With the Bethe-Salpeter equation for an X-ray absorption spectrum (on r2SCAN's bands), we obtain for hexagonal LiPF<sub>6</sub>·3H<sub>2</sub>O (space group P6<sub>3</sub>mc, no. 186) a Bethe–Salpeter O 1s photoabsorption cross section at the lowest-energy peak of 1.65 Mb.